First-principles data

amorphous Si40O70 cell representing SiOₓ at x = 1.75, reaction Si-Si + HCl → Si-Cl + H-Si of one molecule with one Si-Si bond, at one representative 2.34 Å bond, attacked Si coordinated to 3 O and 1 Si, leaving Si coordinated to 3 O and 1 Si at 102°, 115° and 120° to that bond
functional: r2SCAN+rVV10
remark: barely checked against measurements; the glass is a bond-switching model; other bonds change too; probably about 0.2 eV too low, to judge by coupled cluster on molecules; the highest of 2 saddles
transition-state energy relative to the gas-phase molecule and pristine glass: 1.31 eV
ETS − E(lowest state of the molecule beside the bond): 1.55 eV

bare GaN(10-10) surface, surface N atom (bonded to 3 Ga, and to Ti of the adsorbate; 0.1 Å below the adsorbate-free surface's top heavy atom; one of 2 alike) beside intact adsorbed TiCl4, adsorbed at an areal density of 1.01/nm²
functional: r2SCAN+rVV10
remark: partly dissociated, with a bond stretched by over 18%
minimum bond distance r_min(N–Ga): 1.94 Å
largest bonded N–Ga distance: 2.01 Å
N–Ti bond length to the adsorbate: 1.95 Å

amorphous In-Ga-Zn-O (In:Ga:Zn = 3:1:1), In atom (with a share of the trapped electrons; neighbours O at 2.21, 2.23, 2.29 and 2.42 Å; nearest metal In at 3.22 Å; 1.77 Å from the defect) at an O vacancy (charge 0; the missing O was bonded to 4 In; nearest metals In at 1.8 Å, In at 2.1 Å, In at 2.4 Å, In at 2.6 Å and In at 3.8 Å)
functional: LAK on r2SCAN geometries
remark: such values missed their lab check, which had only other elements; a learned potential made the glass
¹¹⁵In quadrupole coupling C_Q (eQV_zz/h): 234 MHz
quadrupolar asymmetry: 0.17

Si-N bond breaking by HF(aq) in SiCN modeled as a SiF3-N(CH3)2 cluster, extra explicit waters: 3, etchant: 1 M, mechanism: associative, path: alternative to the lowest found
functional: ωB97M-V/C-PCM//B3LYP-D4
remark: this method missed its lab check; rough, as a constrained structure stands in for a saddle; ωB97M-V's Si-N barriers are far below those from measured etch rates
maximum Gibbs energy rise from the reactants or any minimum to a later transition state at 25 °C: 58.7 kJ/mol